{"compound": "MnNiP2S6", "space_group": "C2", "system": "(001)-plane biaxial strain: -3.6%", "method": "rev-vdW-DF2", "maximum first-shell S–neighbour separation r_max [Å]": 2.027, "strain perpendicular to the (001) plane [%]": 1.596}
{"compound": "Sc2InN3", "space_group": "P-3m1", "method": "DFT (PBE)", "B_0 [GPa]": 186}